Computed values

CaHf(BO3)2 (space group R-3), (10-17) surface by r2SCAN -> surface energy γ 0.9 J/m²
Sc₃ZnN (scandium zinc nitride) (space group Pm-3m), (3 1 0) face by r2SCAN -> surface energy γ 1.8 J/m²
MgCd₂Te₃ (magnesium cadmium telluride) (space group I-4m2), (0 0 1) face by r²SCAN+rVV10 -> surface energy γ 0.5 J/m²
Sc5Bi4Te (space group I4/m), (310) surface by r²SCAN+rVV10 -> surface energy γ 0.6 J/m²
(1 0 2) Al₂SbP surface (space group I-42d) by r²SCAN+rVV10 -> surface energy γ 0.9 J/m²
Mn3Ir (space group P63/mmc), (20-21) surface by r2SCAN -> surface energy γ 1.9 J/m²
(0 1 0) intermetallic CeMg₂Rh surface (space group Cmcm) by r2SCAN -> surface energy γ 0.9 J/m²
(10-11) CuBa₂O₂Cl surface (space group R-3m) by r²SCAN+rVV10 -> surface energy γ 0.7 J/m²
(0 1 0) intermetallic HfWRe surface (space group Cmcm) by r2SCAN -> surface energy γ 2.7 J/m²
(0 1 0) Fe₂P₂O₇ surface (space group P-1) by r2SCAN -> surface energy γ 0.6 J/m²
(0001) intermetallic Ba₃Al₅ surface (space group P6₃/mmc) by r2SCAN -> surface energy γ 0.5 J/m²
LaLuO₃ (lanthanum lutetium oxide) (space group Pnma), (0 0 1) face by r2SCAN -> surface energy γ 1.2 J/m²